crystal	symmetry	case	theory	remark	surface energy σ [J/m²]
Ir3Ge	I4/mcm	(101) surface, 6.6 Å film	TM	doubtful: it includes the strain energy of another functional's geometry	2.47